First-principles data

PBEsol on HSE06 geometries run on baddeleyite (zirconia), Sc substitutional on Zr complexed with an O monovacancy, charge 0, spin 1/2, on the O site with 3 Zr at a mean 2.09 Å, about C1 symmetry, nucleus: Zr with 7 O at 2.06 to 2.27 Å, 3.4 Å from the atom with the most spin (remark: not checked against measurements) finished: quadrupole coupling eQVzz/h of ⁹¹Zr = -26.7 MHz